Calculated properties

## bare Co(0001) surface, reaction Ru(tmm)(CO)3 → Ru(tmm)(CO)2* + CO* (Ru(tmm)(CO)3 = tricarbonyl(trimethylenemethane)ruthenium) at a full inhibitor layer of 3-hexyne (bound by hexyne → C6H9* + ½ H2; 3.4 per nm²), A = 1.47 nm² per cell
optB88-vdW//r2SCAN+rVV10 results
remark: not checked against measurements; the top is only an upper limit; the top may be a constrained point on the way into the layer
saddle-point energy relative to the isolated reactants: 1.85 eV

## bare W(110), reaction HfCp(NMe2)3 → C11H22HfN3* + H* (by C-H scission; HfCp(NMe2)3 = (cyclopentadienyl)tris(dimethylamido)hafnium) at a full inhibitor layer of butyltrihydroxysilane (bound by Si(nBu)(OH)3 → SiC4H11O3* + ½ H2; 5.4 per nm²), less one molecule per cell,, 1.48 nm² cell
rev-vdW-DF2//r2SCAN+rVV10 results
remark: not checked against measurements; from a constrained structure, not a true saddle; the reference layer relaxed to a lower form
saddle-point energy relative to the isolated reactants: 5.72 eV
activation barrier relative to the adsorbed state: 6.39 eV
transition-state destabilization by the inhibitor (positive if raised), inhibited minus uninhibited surface at their respective best sites: 8.38 eV